Crystal & Space group & System & Functional & Atomic volume [Å3/atom] \\
\hline
MoHfP$_{2}$ & Imm2, orthorhombic & uniaxial strain ε = -1.6% along [001] & GGA-PBEsol & 15.6 \\